FePd (P-6m2) / PBE+D2 / magnetic moment: 1.57 μB/atom [expt.: FePd (disordered fcc, Fm-3m): saturation moment per atom = 1.5 μB (298 K, atomically disordered)]
TiAgGa2 (Fm-3m) / AM05 / magnetic moment: 0.12 μB/atom
MnHgS2 (P-4m2) / LDA (remark: not the ground state) / magnetic moment: 1.24 μB/atom
FeRhNi2 (F-43m) / PBEsol / magnetic moment: 1.22 μB/atom